{"formula": "bilayer of MoSiGeN4 (N-Si-N-Mo-N-Ge-N from the bottom) on WSi2N4 in AbBcBbA CbBaBbC stacking", "case": "stacking notation starts at the bottom, capitals mark anions, common in-plane lattice imposed on the layers", "xc": "DFT (LDA)", "remark": "not checked against measurements", "ΔE relative to AbBcBbA BaAcAaB stacking [meV per unit cell]": 44.70, "interlayer distance between facing atomic planes [Å]": 3.185, "electrostatic potential difference (vacuum above minus vacuum below) [mV]": -563.2, "wavenumber of the rigid-layer shear mode [cm⁻¹]": 5.8, "out-of-plane rigid-layer mode frequency [cm⁻¹]": 20.7}
{"formula": "Ru", "sg": "Fm-3m", "case": "in shear on (111) along [11-2], other stresses relaxed", "xc": "DFT-PBEsol", "remark": "the same calculation in r2SCAN missed its lab check; in r2SCAN an instability sets in before the peak", "ideal shear strength (first maximum of the true stress) [GPa]": 24.6}
{"formula": "bilayer of GaSe-type Ga2SSe (Se-Ga-Ga-S from the bottom) on SnS2 in AbC AbbA stacking", "case": "stacking notation starts at the bottom, capitals mark anions, common in-plane lattice imposed on the layers", "xc": "HSE06-D3(BJ) on r2SCAN+rVV10 geometries", "remark": "not checked against measurements", "electrostatic potential difference (vacuum above minus vacuum below) [mV]": -187.6}
{"formula": "3C-SiC", "sg": "F-43m", "case": "C on Si's site next to N on C's site, in its lowest form at each charge", "xc": "DFT-HSE06", "remark": "not checked against measurements", "variation in defect formation energy with Fermi level at the top of the valence band, charge state +1, isotropic volume change of -1.5% [meV]": -198, "variation in defect formation energy with Fermi level at the top of the valence band, charge state +1, isotropic volume change of +1.5% [meV]": 190, "E_f(ε) − E_f(0) for charge state q = +1 with EF at the VBM, biaxial strain ε = -2% in the (001) plane, most favorable orientation [meV]": -285, "E_f(ε) − E_f(0) for charge state q = +1 with EF at the VBM, biaxial strain ε = +2% in the (001) plane, most favorable orientation [meV]": 466, "formation enthalpy change of the defect in charge state +1 with uniaxial loading along [110] to -1% strain, preferred orientation, Fermi energy at the valence-band edge [meV]": -98, "formation enthalpy change of the defect in charge state +1 with uniaxial loading along [110] to +1% strain, preferred orientation, Fermi energy at the valence-band edge [meV]": 50}
{"formula": "InAl3P4", "sg": "P-43m", "case": "Re on In's site, an ordered alloy", "xc": "G0W0 from r2SCAN + r2SCAN relaxation energies", "remark": "spin-orbit coupling matters here, and is left out; less sure for a partly filled d or f shell; the host's gap may be too narrow; not converged with the cell's size; not checked against measurements", "(1+/0) level relative to the valence band maximum [eV]": 1.09, "(0/1-) level relative to the valence band maximum [eV]": 2.32}
{"formula": "aqueous oxidation of the Si-As bond of SiH2(OH)-AsH2 (a cluster model of arsenic-doped silicon) by peracetic acid with HF", "case": "3 further explicit H2O molecules, [etchant] 1 M, preassociated, alternative path, multistep oxidation pathway", "xc": "r2SCAN-D4/SMD//B3LYP-D4", "remark": "this method missed its lab check; rough, as a constrained structure stands in for a saddle", "maximum Gibbs energy rise from the reactants or any minimum to a later transition state at 25 °C [kJ/mol]": 41.7}
{"formula": "a-In-Zn-O (cation ratio In:Zn = 5:1)", "case": "O atom (bonded to 2 In and 1 Zn; 3.44 Å from the defect) at interstitial H (charge -1; as a hydroxyl; nearest metals Zn at 2.2 Å, In at 2.4 Å, In at 2.5 Å, In at 2.7 Å and In at 3.1 Å)", "xc": "DFT-r2SCAN", "remark": "such values missed their lab check; a learned potential made the glass; the structure isn't a minimum in HSE06; it may ionize in a larger cell; metals trap two of the electrons, and in HSE06 such forms are almost never as stable as charge +1; includes a lasting rearrangement of the glass", "nuclear quadrupole coupling constant C_Q of ¹⁷O [MHz]": 5.42, "electric-field-gradient (EFG) asymmetry η": 0.25}
{"formula": "MgZnO2", "sg": "Pmc21", "case": "Si on O's site, an ordered alloy, on the 2a site with 2 Mg + 2 Zn neighbours at a mean 1.98 Å", "xc": "DFT-HSE06", "remark": "a charge may not be stable; the host's gap may be too narrow", "(5+/4+) level relative to the valence band maximum [eV]": 1.21, "(5+/4+) level's depth below the conduction band minimum [eV]": 2.65}
{"formula": "unpassivated germanium (100) in the p(2×2) tilted-dimer structure", "case": "F atom (bonded to W, and to Ge of the surface) of intact adsorbed WF6, θ = 0.78 nm⁻²", "xc": "PBEsol ΔSCF on r2SCAN+rVV10 geometries", "remark": "its lab check passed, but had no case like this; partly dissociated, with a bond stretched by over 18%", "F 1s BE (vs. E_vac of the adsorbate-free surface, one-point calibration to experiment) [eV]": 689.43}
{"formula": "antipolar orthorhombic (Pbca) ZrO2 with Al on 6.25% of the cation sites and compensating vacancies on 1.56% of the O sites, with the dopants filling adjacent cation planes in turn, normal to the polar phase's b axis", "case": "stress-free, Zr30Al2O63 cell", "xc": "DFT (LDA)", "remark": "not checked against measurements", "energy above the polar orthorhombic phase (Pca2_1) [meV per formula unit]": -1.8}
{"formula": "O-deficient t-Hf0.5Zr0.5O2 (P42/nmc) with 3.12% of O sites vacant and uncompensated", "case": "εxx = εyy = -2% referred to the polar phase's (001) plane, this phase's own lowest-energy orientation, one SQS realization, Hf16Zr16O62", "xc": "r2SCAN+rVV10", "mean BEC of Hf [e]": 5.40, "mean BEC of Zr [e]": 5.13, "mean BEC of O [e]": -2.72}
{"formula": "otherwise uncovered (10-10) surface of InN", "case": "reaction H* + H* → H2(g) (recombinative desorption) at two bonded surface atoms (In-H and N-H), slab model with a 1.61 nm² lateral cell", "xc": "r2SCAN+rVV10", "remark": "not checked against measurements", "energy change of reaction, final state = separated products [eV]": 1.98, "ΔE_rxn (adsorbed products, before desorption) [eV]": 1.83, "energy of desorption of the gaseous product [eV]": 0.15}
{"formula": "Si-O hydrolysis step in acidic wet etching of SiO2 (modeled by the Si(OH)F2-OSiH3 cluster) with aqueous H3O⁺", "case": "6 additional explicit water molecules, 1 M etchant, associative mechanism", "xc": "ωB97M-V/SMD//B3LYP-D4", "remark": "this method missed its lab check; probably too high, as the hydronium must stay beside the bond", "Gibbs free energy change for forming the third intermediate (adduct) from the isolated reactants at 25 °C [kJ/mol]": 55.4, "Gibbs energy ΔG of the post-reactive complex relative to the reactants at infinite separation (25 °C) [kJ/mol]": 36.2}
{"formula": "Sn:ZrO2 in the antipolar Pbca phase, 6.25 cation% Sn", "case": "εxx = εyy = +2% referred to the polar phase's (001) plane, this phase's own lowest-energy orientation, one SQS realization, Zr30Sn2O64", "xc": "DFT-r2SCAN", "remark": "not checked against measurements", "smallest pseudocubic lattice constant [Å]": 4.957, "middle pseudocubic lattice parameter [Å]": 5.169, "longest pseudocubic lattice constant [Å]": 5.403}
{"formula": "cubic CaF2", "case": "substitutional yttrium impurity at the calcium site paired with a substitutional oxygen impurity at the fluorine site, charge 0, atom: O with 1 Y at 2.09 Å and 3 Ca at 2.30 Å, part of the defect", "xc": "DFT-r2SCAN", "O Bader charge q (ground state) [e]": -1.42}
{"formula": "reaction Ru(acac)2(CO)2* → Ru(acac)2(CO)* + CO* on Al/Ru-terminated RuAl(110)", "case": "acac: acetylacetonate", "xc": "optB88-vdW//rev-vdW-DF2", "remark": "the same calculation in rev-vdW-DF2 missed its lab check", "activation energy from the adsorbed reactant [eV]": 0.38, "transition-state energy relative to the gas-phase reactant [eV]": -2.63}
{"formula": "silanol-terminated SiO2(101) in the α-cristobalite structure, αOH = 4.9 OH/nm² (single silanols only)", "case": "reaction O-SbCl2* + H → O-SbCl* + HCl (ligand's removal by a hydrogen atom; following O-H* + SbCl3 → O-SbCl2* + HCl; the grafted Sb is bonded to one O of the surface), slab model with a 1.63 nm² lateral cell", "xc": "transition-state theory on RPBE//r2SCAN+rVV10", "remark": "not checked against measurements", "log₁₀ of the rate of crossing the barrier from the gas, per free site, in s⁻¹, at p = 1 Torr and T = 100 °C": 3.6, "log₁₀ of the rate of crossing the barrier from the gas, per free site, in s⁻¹, at p = 1 Torr and T = 200 °C": 3.9, "log₁₀ of the rate of crossing the barrier from the gas, per free site, in s⁻¹, at p = 1 Torr and T = 300 °C": 4.2, "log₁₀ of the rate of crossing the barrier from the gas, per free site, in s⁻¹, at p = 1 Torr and T = 400 °C": 4.4}
{"formula": "Ni3Si", "sg": "Pm-3m", "case": "Ta on Ni's site", "xc": "PBEsol on r2SCAN geometries", "remark": "not checked against measurements", "heat of solution of tantalum (references: bulk Ta and bulk Ni) [eV]": 1.11}
{"formula": "the reaction Pt(CH2CHCH2)2* → Pt(CH2CHCH2)(CH2CHCH)* + H* on Si-terminated PtSi(011) (axes b < a < c) precovered with 2.5 H per nm²", "case": "1.58 nm² cell", "xc": "rev-vdW-DF2", "remark": "the barrier may be too low, as DFT didn't follow the whole path", "C-H bond length in the transition state (breaking bond) [Å]": 1.73, "magnitude of the imaginary frequency at the transition state in the rigid-slab approximation [cm⁻¹]": 284, "Q_ads^TS (Bader, net) [e]": -1.44, "ZPE correction to Ea,fwd [eV]": -0.16}
{"formula": "tetragonal PbTiO3(001) thin film (space group P4mm) with rhodium (001) top and bottom electrodes shorted together", "case": "thickness 16 cation planes, TiO2 at the lower interface and PbO at the upper, fcc Rh at the film's in-plane lattice constant, abrupt interfaces, one domain", "xc": "RPBE on r2SCAN+rVV10 geometries", "remark": "not checked against measurements; carriers spilled into the film in r2SCAN+rVV10, so barriers and fields reflect a pinned band edge, not the interface; such voltages were far off in lab checks, mostly with the wrong sign", "built-in bias from the top-minus-bottom electron barrier difference at zero electric displacement [V]": 0.70}
{"formula": "gas-phase dissociation MnCp(CO)(NCMe) → Mn(CO)(NCMe) + Cp", "case": "NCMe: acetonitrile", "xc": "B2GP-PLYP-D3(BJ)//ωB97X-D3(BJ)", "remark": "not checked against measurements; a ground state's spin is unsure; spin-contaminated", "0 K bond dissociation energy [eV]": 3.31}
{"formula": "polar orthorhombic (Pca21) ZrO2 with Pr on 12.5% of the cation sites and compensating vacancies on 3.12% of the O sites", "case": "stress-free, one quasi-random Zr28Pr4O62 cell", "xc": "r2SCAN+rVV10", "remark": "the polar phase is strongly distorted", "mean BEC of Pr [e]": 4.16, "mean BEC of Zr [e]": 5.34, "mean BEC of O [e]": -2.68}
{"formula": "solid Cr(tBu-dad)2", "case": "crystal of discrete molecules packed in P-1, 4 f.u. in the primitive cell", "xc": "r2SCAN-D4//rev-vdW-DF2", "remark": "the same calculation in rev-vdW-DF2 missed its lab check on differences between like compounds", "sublimation energy excluding zero-point and thermal contributions [kJ/mol]": 113.5, "estimated sublimation enthalpy ΔH_sub at 298 K (static ΔE_sub − 2RT) [kJ/mol]": 108.5, "van der Waals (D4) contribution to the static-lattice sublimation energy [kJ/mol]": 83.0}
{"formula": "cubic Y2O3", "sg": "Ia-3", "case": "vacancy of Y, on the Y site with 6 O neighbours at a mean 2.28 Å, net spin 3 μB at charge +2 and 2 μB at charge +1", "xc": "HISS", "remark": "the spin is unsure; such values missed their lab check", "E_rel (q = +2, from the q = +1 geometry) [eV]": 1.41, "HR factor, q = +2, starting at the q = +1 geometry": 36, "effective vibrational energy ħΩ of the charge +2 state along the +2/+1 configuration coordinate [meV]": 34, "E_rel (q = +1, from the q = +2 geometry) [eV]": 1.44, "HR factor, q = +1, starting at the q = +2 geometry": 35, "effective vibrational energy ħΩ of the charge +1 state along the +2/+1 configuration coordinate [meV]": 37}